At the PET-OMat-S (machine-learned potential) level, Cu2Ni3La (P6/mmm) (remark: without LO-TO splitting) shows a top optical phonon of 285 cm-1.
According to HSE06+D3(BJ), alpha-O (at 3 GPa) (remark: without LO-TO splitting) has a top optical phonon of 1744 cm-1.